DFT results

Ca2Pd3Bi (No. 166); HSE12s; density of states within about 0.4 eV of the Fermi level 0.384 states/eV per atom